Calculated properties

* Lu3V3C5 in P63/mmc: PBE maximum local spin moment 0.010 μ_B